Calculated properties

Formula	Symmetry	Functional	Remark	Highest zone-center phonon frequency [cm⁻¹]
SnAu2Ba	R-3m, no. 166	HSE06	without LO-TO splitting	130
Zn2NiCoZr2Sc2	I4mm, no. 107	r2SCAN	without LO-TO splitting	255
TiTe2	R-3m, no. 166	LDA	without LO-TO splitting	276
Sn3HfO8	C222, no. 21	r2SCAN	without LO-TO splitting	781